At the GLLB-SC level, Ga2AlP3 [Imm2] shows a calculated energy band gap of 2.77 eV.

At the r2SCAN meta-GGA level, monoclinic HfZrGe2O8 [Cm] (lattice fixed to that of HfZrTi2O8) shows a calculated energy band gap of 4.08 eV.

At the HSE06 hybrid DFT level, B4N3P [Pmm2] shows a calculated energy band gap of 2.13 eV.

According to DFT-LDA, hexagonal Ba2Ti2Se3Te3 [P-6m2] (at 2 GPa) has a calculated energy band gap of 0.00 eV.

According to WC, hexagonal B2NSb [P-6m2] has a calculated energy band gap of 0.00 eV.

According to DFT (PBE), orthorhombic BaPdO2 [Imma] (lattice fixed to that of PbPdO2) has a calculated energy band gap of 0.17 eV.

According to PBE0@PBE, tetragonal Ga3P2As [P-4m2] (uniaxially strained by +2.25% along [100]) has a calculated energy band gap of 2.47 eV.

At the HSE06 hybrid DFT level, a sheet of GeZrBi2Br2 (on the lattice of HfZrBi2Br2) shows a calculated energy band gap of 0.00 eV.